Calculated properties

DFT (r2SCAN) predicts that an O atom (neighbours Ga at 1.95 Å (which has 4 O), Ga at 1.96 Å (3 O), Zn at 1.97 Å (4 O), Zn at 2.15 Å (4 O); 1.69 Å from the defect) at an O vacancy holding one H (charge 0; as H on metal; the missing O was bonded to 3 Ga; nearest metals Ga at 1.7 Å, Ga at 1.9 Å, Ga at 2.1 Å, Zn at 2.6 Å and Zn at 3.4 Å) in amorphous gallium-zinc oxide (1:2 Ga:Zn) (remark: a learned potential made the glass; it may ionize in a larger cell; this form is never the stable one in HSE06) has a net s spin on the atom (in its PAW sphere) of 0.008 electrons and a net p spin on the atom (in its PAW sphere) of 0.049 electrons.

LAK on r²SCAN geometries gives an In atom (neighbours O at 2.02, 2.06, 2.07 and 2.09 Å; nearest metal Zn at 3.16 Å; 2.63 Å from the defect) at an O vacancy (charge +1; the missing O was bonded to 2 In and 2 Zn; nearest metals In at 1.8 Å, Zn at 2.3 Å, Zn at 2.6 Å, In at 2.6 Å and Zn at 3.3 Å) in amorphous indium-zinc oxide (2:1 In:Zn) (remark: a learned potential made the glass; it may ionize in a larger cell; this form is never the stable one in HSE06) a net s spin on the atom (in its PAW sphere) of -0.001 electrons, a net p spin on the atom (in its PAW sphere) of -0.003 electrons and a net d spin on the atom (in its PAW sphere) of 0.000 electrons.

LAK on r²SCAN geometries predicts that an In atom (neighbours O at 2.05, 2.09, 2.16, 2.32 and 2.39 Å; nearest metal Zn at 2.77 Å; 2.05 Å from the defect) at an O vacancy (charge +1; the missing O was bonded to 3 In and 1 Zn; nearest metals Zn at 1.9 Å, In at 2.1 Å, In at 2.6 Å, In at 2.6 Å and In at 3.2 Å) in a-InGaZnO (In:Ga:Zn = 2:1:3) (remark: a learned potential made the glass; it may ionize in a larger cell; this form is never the stable one in HSE06) has a net s spin on the atom (in its PAW sphere) of 0.043 electrons, a net p spin on the atom (in its PAW sphere) of 0.072 electrons and a net d spin on the atom (in its PAW sphere) of 0.014 electrons.

HSE06 on r²SCAN geometries gives an O atom (neighbours Ga at 1.78 Å (which has 3 O), Ga at 1.82 Å (4 O); 2.78 Å from the defect) at an O vacancy holding two H (charge +1; as H2; the missing O was bonded to 2 Ga and 2 Zn; nearest metals Ga at 1.9 Å, Zn at 2.4 Å, Zn at 3.0 Å, Zn at 3.0 Å and Ga at 3.1 Å) in amorphous gallium-zinc oxide (1:1 Ga:Zn) (remark: a learned potential made the glass; this form is never the stable one in HSE06) a net s spin on the atom (in its PAW sphere) of 0.006 electrons and a net p spin on the atom (in its PAW sphere) of 0.046 electrons.